## clean Si(001)-(2×1) with a top layer of Sb, neutral Bi atom on Si's site, slab model with a 2.36 nm² lateral cell
rev-vdW-DF2//r2SCAN+rVV10 results
remark: r2SCAN+rVV10 missed its lab check
segregation energy from the ninth to the third atomic layer (between the dimer rows), negative if favourable: -0.21 eV
energy of the atom in the fourth layer between the dimer rows relative to the ninth layer: -0.15 eV
segregation energy from the ninth to the sixth atomic layer, negative if favourable: -0.03 eV